Computed values

1. ordered Hf$_{0.5}$Zr$_{0.5}$O$_2$ (Pc, monoclinic), H–W defect pair (H$_{\mathrm{i}}$–W$_{\mathrm{Hf}}$), net spin moment: 1 μB for charge 0, 2 μB for charge -1, metastable defect configuration for charge -1: r2SCAN meta-GGA (remark: such values missed their lab check) E(q = 0, R$_{eq}$ of q = -1) − E(q = 0, R$_{eq}$ of q = 0) 1.49 eV, dimensionless Huang–Rhys coupling constant S for the defect relaxing in charge state 0 from its charge -1 geometry 40, effective phonon energy at charge 0, 0/-1 configuration coordinate 34 meV, effective phonon energy at charge -1, 0/-1 configuration coordinate 21 meV
2. Co substituting for Cu at the coincidence interface of Al-terminated θ-CuAl2(001) with Ti(0001), solute on the most open Cu site, interfacial coverage 1 atom / 1.08 nm², surface cells matched 3:15, rotation 15°, Ti strained 0.1% and -3.6%: r2SCAN meta-GGA (remark: not checked against measurements; an idealized interface, with no sites tried inside the Ti; the partner has distorted; the host has moments that may be an artifact; the interface was relaxed in a higher electronic state) energy change on moving the solute from a substitutional site in bulk CuAl$_2$ to the segregation site 0.17 eV
3. elementary step CH$_3$N(CH$_3$)CH$_2$CH$_2$NCH* + * → CH$_3$N(CH$_3$)CH$_2$CH$_2$N* + CH* on Al-terminated Ni$_2$Al$_3$(10$\bar{1}$1): optB88-vdW//rev-vdW-DF2 (remark: not checked against measurements) surface reaction energy ΔE, each adsorbate in its own cell -1.47 eV
4. baddeleyite-type hafnium dioxide, La–F defect pair (LaHf–FO), energetically preferred configuration in each charge state: HSE06 hybrid DFT (remark: not checked against measurements) lowest principal value of the elastic dipole tensor for q = -2, E$_F$ = E$_{VBM}$ (positive = expansive) 14.2 eV, P$_2$ (principal elastic dipole components ordered P$_1$ ≤ P$_2$ ≤ P$_3$, positive = expansive), q = -2, E$_F$ = E$_{VBM}$ 19.0 eV, largest principal elastic dipole component, q = -2, Fermi level referenced to and set at the VBM (positive sign for lattice dilation) 24.6 eV
5. borophosphosilicate glass (BPSG) with 3 B and 2 P atoms per 14 Si atoms (Si$_{28}$B$_6$P$_4$O$_{75}$ cell), reaction B-O + HBr → B-Br + H-O of one molecule with one B-O bond, at one 1.35 Å bond picked for a low product, with the attacked B bonded to 3 O, and the leaving O to 1 B and 1 Si at an angle of 134° to the bond, with the molecule beside it, before it reacts: r²SCAN+rVV10 (remark: the glass is a bond-switching model) leaving-group distance d(B–O_lg) at the attacked B 1.35 angstrom, interatomic distance from the attacked B center to the Br of the reacting molecule 3.07 angstrom, Br–H distance (Br from the molecule, H the transferred atom) 1.45 angstrom, d(O_leaving–H_transferred) 3.86 angstrom
6. zircon-type ZrSiO$_4$, P interstitial defect (P$_{\mathrm{i}}$): r²SCAN with HSE06 band edges (remark: a lower state may be missing; an unsure finite-size correction; the host's gap may be too narrow) E(1+/3+) - E$_{VBM}$ 3.88 eV, E$_{CBM}$ - E(1+/3+) 2.57 eV
7. amorphous form of In$_2$O$_3$, H atom (neighbours In at 1.85 Å (which has 5 O), In at 2.02 Å (5 O); nearest O at 2.58 and 2.62 Å) at an O vacancy holding one H (charge +1; as H on metal; the missing O was bonded to 4 In; nearest metals In at 2.3 Å, In at 2.4 Å, In at 2.5 Å, In at 2.5 Å and In at 3.0 Å): r2SCAN meta-GGA (remark: such values missed their lab check, which had only other elements; a learned potential made the glass) ²H quadrupole coupling constant C_Q 0.062 MHz, EFG asymmetry parameter η 0.11
8. cubic gallium(III) phosphide (GaP) (F$\bar{4}$3m, cubic), P-site Si at the P core of the 90° Lomer dislocation, Burgers vector 1/2⟨110⟩, line along ⟨110⟩, glide plane (001), core structure: 5/7 ring, one defect per 15.4 Å of line: dielectric-dependent r²SCAN hybrid on r²SCAN geometries (remark: the same calculation in r2SCAN missed its lab check in Si; includes the potential of a charged line, which depends on the cell; the crystal between the cell's cores is strongly sheared) binding energy to the dislocation in charge state -1 (positive = attractive) 1.02 eV
9. orthorhombic Cu$_3$Al (Pmmn, orthorhombic), self-supporting film (orientation (010), thickness 0.64 nm), [001] transport at 300 K, Al/Cu-terminated on both sides, 5 atomic layers, axes chosen so that a is shorter than b: PBEsol on rescaled r²SCAN geometries (remark: not checked against measurements) Sharvin conductance per unit width with E$_F$ shifted by -0.2 eV 8.38 G₀/nm, Sharvin conductance per unit width with E$_F$ shifted by -0.1 eV 8.58 G₀/nm, Sharvin conductance per unit width with E$_F$ shifted by +0.1 eV 7.27 G₀/nm, Sharvin conductance per unit width with E$_F$ shifted by +0.2 eV 8.00 G₀/nm
10. pristine anatase TiO$_2$(101), C atom (bonded to H and 2 C) of intact adsorbed pyrrole, at a coverage of 0.86/nm²: r²SCAN ΔSCF on r²SCAN+rVV10 geometries (remark: not checked against measurements) core-level C 1s binding-energy shift (relative to C bonded to H and 2 C in gaseous pyrrole) -0.41 eV, initial-state part of the C 1s shift (relative to C bonded to H and 2 C in gaseous pyrrole) 0.90 eV, final-state (screening) part of the C 1s shift (relative to C bonded to H and 2 C in gaseous pyrrole) -1.31 eV
11. tetragonal SrTiO3 (I4/mcm), Os on Ti's site, charge +3, spin 1/2, about C1 symmetry, nucleus: O with 1 Os at 1.89 Å, 1 Ti at 2.12 Å and 2 Sr at 2.76 to 2.82 Å, 1.89 Å from the atom with the most spin, mean of 2 alike: HSE06 hybrid DFT (remark: some of the distortion may be the host's own) a$_{iso}$(¹⁷O) -6.11 MHz, ¹⁷O anisotropic HFCC A$_{aniso}$ (A∥ = A$_{iso}$ + 2A_aniso) -15.7 MHz, ¹⁷O nuclear quadrupole coupling e²Qq/h -3.54 MHz, EFG asymmetry parameter η 0.84, Voronoi spin population of the atom 0.099 electrons, s contribution to the site's PAW-sphere spin magnetisation 0.001 electrons
12. the gas-phase oxidative addition Pt(CH3)2(CO)2 + HI → PtH(CH3)2I(CO)2: PBE0-D3(BJ)//ωB97X-D3(BJ) (remark: the same calculation in ωB97M-V missed its lab check on activation energies) activation enthalpy at 298 K relative to the separated reactants on the singlet surface 66.1 kJ mol⁻¹
13. aqueous [YBr(H$_2$O)$_7$]²⁺ ion, tetragonal antiprism in the singlet state: ωB97M-V/SMD//B3LYP-D4 with no outer waters Y IAO atomic charge 1.38 e, Br ligand charge (IAO) -0.61 e, average intrinsic atomic orbital (IAO) charge per coordinated water molecule 0.18 e, most positive IAO partial charge among the hydrogen atoms 0.437 e
14. bond scission in adsorbed Ti(CH$_3$)Cl$_3$ yielding Ti(CH$_3$)Cl$_2$* + Cl* on the Si/Ti-terminated (131) plane of the C54 polymorph of TiSi$_2$ (Miller indices for a < b < c): optB88-vdW//rev-vdW-DF2 (remark: the same calculation in rev-vdW-DF2 missed its lab check; the barrier may be too low, as DFT didn't follow the whole path; it probably has a faster way to split) intrinsic activation energy of the surface step, from the adsorbed reactant 0.17 eV, saddle-point energy with respect to the gaseous reactant -2.96 eV
15. fluorinated bixbyite Y2O3(111), with 9.3 F per nm², etch step HBr(g) → Br (on 1 Y) + H (on 1 O) (HBr splitting its H-Br bond, starting over Y and O), 1.94 nm² cell: rev-vdW-DF2//r²SCAN+rVV10 (remark: not checked against measurements; the surface has many forms, and lower ones may exist) energy change from the separated reactants to the product -1.49 eV
16. the gas-phase dissociation SbCl2(OiPr) → SbCl(OiPr) + Cl: ωB97M-V//ωB97X-D3(BJ) (remark: not checked against measurements) bond dissociation energy D_0 3.56 eV
17. cubic tungsten (W) (Pm$\bar{3}$n, cubic), bound vacancy–bromine pair, minimum-energy W site, vacancies in thermal equilibrium, HBr and H$_2$ each at 1 bar, with no compound allowed to form: r²SCAN+rVV10 on rescaled r²SCAN geometries (remark: not checked against measurements) log10 of the bromine solubility (atoms per host atom) at 100 °C -79.0, log10 of the bromine solubility (atoms per host atom) at 400 °C -45.9, log10 of the bromine solubility (atoms per host atom) at 800 °C -30.4
18. intermediate 2 of the SiF$_3$-OSiH$_3$ + HF$_2$⁻ reaction in water (Si–O scission, cluster model of SiO$_2$), 2 further explicit waters, etchant at 1 mol/L, associative path; at this point: adduct: B3LYP-D4/C-PCM d(Si–O) for the bond to the leaving group 1.734 angstrom
19. GaN(10-10), with one NH2 on each top Ga and one H on each top N, after replacing 6.1 NH2 per nm² by Cl, removal of one surface atom as GaCl3(g), 0.99 nm² cell: rev-vdW-DF2//r²SCAN+rVV10 (remark: not checked against measurements; an upper bound) removal energy at the easiest site found, with any ligands taken from the surface 5.61 eV
20. gaseous SiCl2(NEt2), name: dichloro(diethylamido)silicon: binary-encounter-Bethe (BEB) theory on Hartree-Fock orbitals with an ωB97M-V threshold (remark: this method missed its lab check) peak electron-impact total ionization cross section (TICS) 21.2 Å²
21. InF$_3$ (01$\bar{1}$2) surface, ligand transfer F* + AlCl(CH3)2 → CH3* + AlFCl(CH3), which hands CH3 to a top In atom (originally bonded to 6 F; already with 2 CH3 in place of as many F), 1.17 nm² surface cell: ωB97M-V//r²SCAN+rVV10 (remark: not checked against measurements; other bonds change too) ΔE (separated reactants → separated products) 0.05 eV, reaction energy before product desorption, relative to the separated reactants -2.89 eV, product desorption energy 2.94 eV
22. cubic molybdenum (Mo) (Im$\bar{3}$m, cubic), niobium atoms randomly occupying molybdenum lattice sites, defect-to-lattice-site ratio 25.0:100, frozen ions, orientationally averaged: LDA + Kubo-Greenwood on PBEsol geometries residual electrical resistivity 4.6 μΩ-cm, ratio of residual resistivity ρ$_0$ to defect content 0.18 μΩ cm per % of sites
23. AbbA BcA-stacked SnSSe/GaSe heterobilayer with SnSSe on top (S-Sn-Se from the bottom), stacking sequence read from the bottom up, capital letters denote anions, lattice-matched by strain: optB86b-vdW (remark: not checked against measurements; sensitive to the choice of valence shells) interlayer gap Δz between the interfacial atomic planes 3.032 angstrom
24. the aqueous cleavage of the Si-N bond of SiF3-N(SiH3)2 (a cluster model of silicon nitride) by F⁻, no further explicit waters, etchant at 1 mol/L, associative path: DLPNO-CCSD(T)/CBS//B3LYP-D4 plus ωB97M-V/SMD solvation (remark: this method missed its lab check; the change with temperature is unreliable; rough, as its top isn't a saddle; with so few waters the barrier may be far off; ωB97M-V's Si-N barriers are far below those from measured etch rates) log₁₀(k$_{TST}$/s⁻¹) per bond (80 °C, [etchant] = 1 M) -10.0